Computed values

At the DFT-HSE06 level, Li_Cd in Cd₄TeSe₃ in R3m (site 3a at 0 0 0.75) shows a (0/-) CTL above the VBM of 0.09 eV and a (0/-) CTL below the CBM of 0.83 eV. At the DFT-r2SCAN level, titanite-type CaAlTaO₅(110) surface (outermost layer O, subsurface Ca, from the bulk band edges) shows a VBM depth below vacuum of 6.9 eV.